Computed values

Cs₃F₂Br (P3̄m1, No. 164)
functional: SevenNet-0+D3(BJ) (machine-learned potential)
softest optical mode frequency at q = 0 (negative if unstable): 36.81 cm⁻¹

ordered CsCaAs₀.₅P₀.₅ (P4mm, No. 99)
functional: PET-OMAD-S (machine-learned potential)
softest optical mode frequency at q = 0 (negative if unstable): 45.56 cm⁻¹
lattice thermal conductivity (κxx + κyy + κzz)/3 at room temperature: 1.311 W/mK
phonon thermal conductivity κph in the plane normal to c at room temperature: 1.643 W/mK
lattice thermal conductivity in the c direction at room temperature: 0.646 W/mK
orientation-averaged phonon thermal conductivity at room temperature for isotopically pure material: 1.323 W/mK

hexagonal diamond tin (P6₃/mmc, No. 194), -0.5% biaxial strain in the (0001) plane
functional: PBEsol
softest optical mode frequency at q = 0 (negative if unstable): 26.00 cm⁻¹

CuAu-ordered copper gallium sulfide (P4̄m2, No. 115)
functional: PBEsol
softest optical mode frequency at q = 0 (negative if unstable): 84.27 cm⁻¹

Pt8Sn (I4/mmm)
functional: r²SCAN
softest optical mode frequency at q = 0 (negative if unstable): 80.47 cm⁻¹

ZnAgAl (P6̄m2, No. 187), on the lattice of MgAgZn
functional: PET-MAD-S 1.6 (machine-learned potential)
softest optical mode frequency at q = 0 (negative if unstable): -34.65 cm⁻¹

Sc2Ti2O7 (C2/m)
functional: PBEsol
softest optical mode frequency at q = 0 (negative if unstable): 96.30 cm⁻¹

PtN₂O₂ (R3̄m, No. 166), +3% biaxial strain in the (0001) plane
functional: r2SCAN+D3(BJ)
softest optical mode frequency at q = 0 (negative if unstable): 64.17 cm⁻¹